A substitutional Ga impurity at the Al site complexed with a vacant Al site in aluminum nitride (AlN) (charge -1, spin 1, about C1 symmetry, nucleus: Al with 4 N at 1.87 to 1.90 Å, 1.87 Å from the atom with the most spin) was studied in r2SCAN on HSE06 geometries (remark: the isotropic part lacks core polarization), where its isotropic ²⁷Al hyperfine coupling a equals -14.1 MHz and its axial ²⁷Al hyperfine coupling b (A∥ = a + 2b) equals 0.44 MHz.
C on Al's site next to Ca on Al's site in alpha-Al2O3 [R-3c] (charge -3, spin 1/2, about C1 symmetry, nucleus: Al with 3 O at 1.77 to 1.86 Å and 1 C at 2.04 Å, 2.04 Å from the atom with the most spin) was studied in DD-PBE0 on HSE06 geometries (remark: the isotropic part lacks core polarization), where its isotropic ²⁷Al hyperfine coupling a equals 21.8 MHz and its axial ²⁷Al hyperfine coupling b (A∥ = a + 2b) equals 3.74 MHz.